Computed values

* La3Pd5Ge [Imma]: r2SCAN volume 21.4 A^3/atom
* C10H12N2O7 [P1, triclinic]: r2SCAN+rVV10 formation enthalpy -0.55 eV/atom
* CaSiTeO6 [P312, trigonal]: r2SCAN volume 11.8 A^3/atom
* K2MnSnCl6 [P-1, triclinic]: r2SCAN+U+rVV10 net spin moment 0.00 μ_B/atom